{"formula": "bare Ir(111) slab", "case": "F atom (bonded to Ta; 4.4 Å above the adsorbate-free surface's top heavy atom) of intact adsorbed TaF5, coverage 0.98 per nm²", "xc": "r²SCAN ΔSCF on r²SCAN+rVV10 geometries", "remark": "its lab check passed, but had no case like this; a charge-transfer final state, so the main line may lie higher", "F 1s binding energy (referenced to the Fermi level, calibrated to one measured line) [eV]": 684.11}
{"formula": "AlN (0001) face with adsorbed fluorine (F/top-layer Al atomic ratio = 0.75)", "case": "F atom (bonded to W, and to Al of the surface; one of 2 alike) of intact adsorbed WF6, coverage 1.00 per nm²", "xc": "r²SCAN ΔSCF on r²SCAN+rVV10 geometries", "remark": "its lab check passed, but had no case like this; the slab has an unscreened polarization field; the slab's own field lowers the top's lines by roughly 0.55 eV against the substrate's; a bond of the surface opens", "BE(F 1s) relative to E_vac of the surface prior to adsorption (single-line experimental calibration) [eV]": 693.36}
{"formula": "am-HfO₂ with a surface OH concentration of 6.7 per nm²", "case": "F atom (bonded to S; F-S 1.66 Å) of intact adsorbed SF4, coverage 0.84 per nm²", "xc": "HSE06 ΔSCF on r²SCAN+rVV10 geometries", "remark": "its lab check passed, but had no case like this; one small patch, and a learned potential made the glass", "BE(F 1s) relative to E_vac of the surface prior to adsorption (single-line experimental calibration) [eV]": 691.61}
{"formula": "Si₀.₅Ge₀.₅(100) with every Si–Ge dimer saturated by OH (on Si) and H (on Ge), adjacent dimers in a row oppositely oriented", "case": "F atom (bonded to Si of the surface; F-surface Si 1.65 Å) of reacted SF6 (split into F4S (with no bond to the surface) and 2 × F (on Si)), coverage 0.82 per nm²", "xc": "HSE06 ΔSCF on r²SCAN+rVV10 geometries", "remark": "its lab check passed, but had no case like this; one random arrangement of the alloy; other products may be lower", "BE(F 1s) relative to E_vac of the surface prior to adsorption (single-line experimental calibration) [eV]": 690.10}
{"formula": "clean surface of Al₂O₃ in the amorphous phase", "case": "F atom (bonded to W, and to Al of the surface; one of 2 alike) of intact adsorbed WF6, coverage 0.90 per nm²", "xc": "r²SCAN ΔSCF on r²SCAN+rVV10 geometries", "remark": "its lab check passed, but had no case like this; one small patch, and a learned potential made the glass; partly dissociated, with a bond stretched by over 18%; at best metastable, as a reacted form is lower", "BE(F 1s) relative to E_vac of the surface prior to adsorption (single-line experimental calibration) [eV]": 692.31}
{"formula": "bare Ta(110) slab", "case": "F atom (in F4Mo; bonded to Mo, and to Ta of the surface; one of 4 alike) of reacted MoF6 (split into F4Mo (on Ta) and 2 × F (on Ta)), coverage 0.81 per nm²", "xc": "PBEsol ΔSCF on r²SCAN+rVV10 geometries", "remark": "its lab check passed, but had no case like this; other products may be lower", "F 1s binding energy (referenced to the Fermi level, calibrated to one measured line) [eV]": 684.66}
{"formula": "SiO2 on the polar faces of 4H-SiC", "case": "added F atom (bonded to 1 Si at 1.75 Å; 0.6 Å into the amorphous SiO2 from the interface at the Si face (0001) of 4H-SiC) at an O vacancy with added F (charge -1; 0.8 Å into the amorphous SiO2 from the interface at the Si face (0001) of 4H-SiC) in a stack", "xc": "r²SCAN ΔSCF on HSE06 geometries", "remark": "atoms' shifts narrowly missed their lab check; one small model of the interface; the passivant doesn't stay bonded at the defect", "F 1s BE (vs. 4H-SiC VBM, calibrated to one measured line) [eV]": 682.82}
{"formula": "Si(111), with one Cl on each top Si atom", "case": "F atom (bonded to Si of the surface; F-surface Si 1.64 Å) of reacted F2 (split into 2 × F (on Si)), coverage 0.87 per nm²", "xc": "PBEsol ΔSCF on r²SCAN+rVV10 geometries", "remark": "other products may be lower", "BE(F 1s) relative to E_vac of the surface prior to adsorption (single-line experimental calibration) [eV]": 691.42}
{"formula": "amorphous SiO2 on monolayer MoS2", "case": "added F atom (bonded to 1 H at 1.08 Å; 1.3 Å into the amorphous SiO2 from the interface) at an S vacancy with added 2 F (charge -1; spin moment 1 μB; 0.7 Å into the monolayer MoS2 from the interface) in a stack", "xc": "PBEsol ΔSCF on HSE06+D3(BJ) geometries", "remark": "atoms' shifts narrowly missed their lab check; one small model of the interface; the mean of any spin-split line; includes a wider rearrangement of the stack; atoms move off their sites", "F 1s core binding energy relative to E_V of monolayer MoS₂, with one-line calibration to experiment [eV]": 682.76}
{"formula": "clean InP(110) surface", "case": "F atom (bonded to 2 In of the surface; one of 2 alike) of reacted ClF3 (split into Cl (on In and P), 2 × F (on In) and F (on P)), coverage 0.68 per nm²", "xc": "r²SCAN ΔSCF on r²SCAN+rVV10 geometries", "remark": "its lab check passed, but had no case like this; other products may be lower", "BE(F 1s) relative to E_vac of the surface prior to adsorption (single-line experimental calibration) [eV]": 689.02}
{"formula": "clean MgO(100) surface", "case": "F atom (bonded to C; F-C 1.37 Å; one of 3 alike) of intact adsorbed hexafluoroacetylacetone (enol), coverage 0.71 per nm²", "xc": "HSE06 ΔSCF on r²SCAN+rVV10 geometries", "remark": "its lab check passed, but had no case like this; at best metastable, as a reacted form is lower; a bond of the surface opens", "BE(F 1s) relative to E_vac of the surface prior to adsorption (single-line experimental calibration) [eV]": 692.19}
{"formula": "bare (111) surface of cubic bixbyite In₂O₃", "case": "F atom (bonded to 2 In of the surface) of reacted XeF2 (split into FXe (on O) and F (on In)), coverage 0.56 per nm²", "xc": "PBEsol ΔSCF on r²SCAN+rVV10 geometries", "remark": "its lab check passed, but had no case like this; other products may be lower", "BE(F 1s) relative to E_vac of the surface prior to adsorption (single-line experimental calibration) [eV]": 688.61}